Calculated properties

1. Ba2Pd4AuSn3 (C222, no. 21), Ga-on-Sn substitution (5-fold site), 1 out of 9: GGA-PBEsol density of electronic states g(E) within roughly 0.4 eV on either side of the Fermi level 0.534 states/eV per atom
2. Sn8Ge3Si5 (Pm): DFT-LDA density of electronic states g(E) within roughly 0.4 eV on either side of the Fermi level 0.098 states/eV per atom
3. Zr4Nb2C3N3 (C2/m, no. 12), Bi-on-Zr substitution, 1 out of 12: GGA-PBEsol density of electronic states g(E) within roughly 0.4 eV on either side of the Fermi level 0.279 states/eV per atom
4. Sc3FeC3 (Cmcm, no. 63): BEEF-vdW density of electronic states g(E) within roughly 0.4 eV on either side of the Fermi level 0.584 states/eV per atom, spin polarisation near the Fermi level -2.34 %, maximum site-projected spin moment 0.554 μB
5. Hf2NbSb (P4/mmm), Ta substituting for Nb, 25% Ta: DFT-LDA density of electronic states g(E) within roughly 0.4 eV on either side of the Fermi level 0.693 states/eV per atom
6. Ca2MgAg3Al4 (C222, no. 21), Pb-on-Al substitution (site 1 of 3), 1 out of 12: GGA-PBEsol density of electronic states g(E) within roughly 0.4 eV on either side of the Fermi level 0.477 states/eV per atom
7. La6Pd13Zn4 (Im-3m, no. 229), Co-on-Pd substitution (6-fold site), 1 out of 26: HISS density of electronic states g(E) within roughly 0.4 eV on either side of the Fermi level 0.321 states/eV per atom
8. Th7Te12 (P-6), neutral C interstitial, 38-atom cell: HSEsol density of electronic states g(E) within roughly 0.4 eV on either side of the Fermi level 0.175 states/eV per atom
9. PdAu2Sn3 (R-3c): optB86b-vdW density of electronic states g(E) within roughly 0.4 eV on either side of the Fermi level 0.379 states/eV per atom
10. Sc5RuAu4 (P4/mmm, no. 123), Lu-on-Sc substitution (site 1 of 3), x_Lu = 20%: HSE12 density of electronic states g(E) within roughly 0.4 eV on either side of the Fermi level 0.406 states/eV per atom
11. Ti7MoC4 (R3m), neutral C vacancy (next to 6 Ti), 24-atom cell: r²SCAN-L density of electronic states g(E) within roughly 0.4 eV on either side of the Fermi level 0.801 states/eV per atom
12. Hf3TaS2Se6 (P2/m, no. 10), neutral Se antisite on the S site, 36 atoms/cell: r²SCAN+D3(BJ) density of electronic states g(E) within roughly 0.4 eV on either side of the Fermi level 0.292 states/eV per atom